| compound | system | functional | remark | 0 K thermochemical threshold energy [eV] |
|---|---|---|---|---|
| gas-phase dissociative ionization e⁻ + MoO(OEt) → Mo(OEt)⁺ + O + 2 e⁻ | - | B2GP-PLYP-D3(BJ)//ωB97X-D3(BJ) | not checked against measurements | 13.88 |
| neutral Cl loss channel in DEA to gaseous CuCl(C2H4) leaving Cu(C2H4)⁻ as a loosely bound complex | - | ωB97M-V//ωB97X-D3(BJ) | not checked against measurements | 4.16 |
| gas-phase dissociative electron attachment e⁻ + ZnMe(SiMe3) → Zn(SiMe3) + CH3⁻ | - | B2GP-PLYP-D3(BJ)//ωB97X-D3(BJ) | not checked against measurements | 2.93 |
| gas-phase dissociative electron attachment e⁻ + CF2=CFCH=CH2 → C2F3 + C2H3⁻ | parent molecule: 1,1,2-trifluoro-1,3-butadiene | CCSD(T)//ωB97X-D3(BJ) | not checked against measurements | 4.66 |
| SbH2⁻ formation by electron attachment to gas-phase SbH3 with loss of a neutral hydrogen atom | - | r²SCAN-D4//ωB97X-D3(BJ) | not checked against measurements | 1.45 |
| the gas-phase ion-pair formation e⁻ + MoH2F3 → MoH2F2⁺ (rearranged) + F⁻ + e⁻ | - | r²SCAN-D4//ωB97X-D3(BJ) | not checked against measurements | 10.28 |
| reaction HfCl(NH3)(g) + e⁻ → HfCl⁻(g) + NH3(g) | - | r²SCAN-D4//ωB97X-D3(BJ) | not checked against measurements | 0.59 |
| reaction MoO2F(g) + e⁻ → MoOF⁺(g) + O⁻(g) + e⁻ | - | ωB97M-V//ωB97X-D3(BJ) | not checked against measurements; unsure, as CCSD(T) disagrees | 13.02 |
| the gas-phase dissociative ionization e⁻ + RuI2(CO)4 → RuI(CO)4⁺ + I + 2 e⁻ | - | B2GP-PLYP-D3(BJ)//ωB97X-D3(BJ) | not checked against measurements; includes a large, rough spin-orbit shift | 9.76 |
| dissociation of an isolated HfCl(NH3) molecule into Hf(NH3) and Cl⁻ upon capture of a free electron | - | r²SCAN-D4//ωB97X-D3(BJ) | not checked against measurements | 2.02 |
| gas-phase dissociative ionization e⁻ + GeMe3(dmae) → GeMe3⁺ + dmae + 2 e⁻ | dmae: 2-dimethylaminoethoxo | B2GP-PLYP-D3(BJ)//ωB97X-D3(BJ) | not checked against measurements | 10.40 |
| the gas-phase dissociative electron attachment e⁻ + SiH2(NsBu2) → SiH(NsBu2)⁻ + H | - | ωB97M-V//ωB97X-D3(BJ) | not checked against measurements | 1.98 |